First-principles data

PBEsol gives Sr2IrNiO6 (I4/m) an E_f of -1.71 eV atom⁻¹.

r2SCAN+rVV10 gives TiPtSSe3 (Pm) (remark: doubtful: it includes the strain energy of another functional's geometry) an E_f of -0.88 eV atom⁻¹.

rev-vdW-DF2 gives SnTeS4 (P2/m) an E_f of -0.26 eV atom⁻¹.

RPA@r2SCAN gives IrRhCuGa (F-43m) an E_f of -0.30 eV atom⁻¹.

LDA gives Ir2PtCu2Al3 (Cmm2) an E_f of -0.51 eV atom⁻¹.

PBEsol gives Na2SiTeO6 (R3) an E_f of -1.88 eV atom⁻¹.

PBEsol+D3 predicts that KIn3F4 (Pm) has an E_f of -2.14 eV atom⁻¹.

GAM predicts that ZrNbZn6 (P4/mmm) has an E_f of -0.14 eV atom⁻¹.

r2SCAN gives KRbNaInF6 (F-43m) an E_f of -3.00 eV atom⁻¹.

LDA gives Sr2TlInBrCl5 (P1) (remark: doubtful: it includes the strain energy of another functional's geometry) an E_f of -1.91 eV atom⁻¹.

MACE-MPA-0 (machine-learned potential) gives Al2AuZn3 (R-3m) an E_f of 0.03 eV atom⁻¹.

HSE06 gives HfMoN2 (P-6) (remark: doubtful: it includes the strain energy of another functional's geometry) an E_f of -1.04 eV atom⁻¹.

SevenNet-l3i5 (machine-learned potential) gives La2AsTe (R-3m) an E_f of -1.65 eV atom⁻¹.

HSE06 gives ZrZnAg2 (I-4m2) (remark: doubtful: it includes the strain energy of another functional's geometry) an E_f of -0.08 eV atom⁻¹.

LDA predicts that Ga2AlP2Sb (Cm) has an E_f of -0.33 eV atom⁻¹.

HSE06 gives BaCaAlAu2 (I-4m2) (remark: doubtful: it includes the strain energy of another functional's geometry) an E_f of -0.55 eV atom⁻¹.

MACE-MPA-0 (machine-learned potential) predicts that Sb4AlNAs4 (I-4) (remark: doubtful: it relaxed to a cell whose proportions differ from the given one's by over 8%) has an E_f of 0.18 eV atom⁻¹.

LDA gives LuCoSi (P4/nmm) (remark: doubtful: it includes the strain energy of another functional's geometry) an E_f of -0.83 eV atom⁻¹.

RPA@r2SCAN predicts that Rb2I2BrCl3 (R3m) has an E_f of -1.28 eV atom⁻¹.

r2SCAN+D3(BJ)-ATM gives MgZnTe2 (Pmc21) an E_f of -0.77 eV atom⁻¹.

r2SCAN gives SrZnSi (P63/mmc) an E_f of -0.52 eV atom⁻¹.

r2SCAN predicts that In3Ga2Al2P7 (R3m) has an E_f of -0.49 eV atom⁻¹.

PBEsol gives tungsten diboride (WB2) (R-3m) an E_f of -0.38 eV atom⁻¹.

SCAN gives NaFeO6I (P312) (remark: doubtful: it includes the strain energy of another functional's geometry) an E_f of -1.13 eV atom⁻¹.